ordered Mg₀.₈Cd₀.₂S (No. 119) | r2SCAN meta-GGA | clamped-ion dielectric permittivity ε(∞) 4.05 | frequency of the lowest Γ-point optical mode 56 cm⁻¹ | highest phonon frequency at Γ with the non-analytical term correction 422 cm⁻¹
KLaO2 (R-3m) | r²SCANh | clamped-ion dielectric permittivity ε(∞) 3.34 | frequency of the lowest Γ-point optical mode 90 cm⁻¹ | highest phonon frequency at Γ with the non-analytical term correction 499 cm⁻¹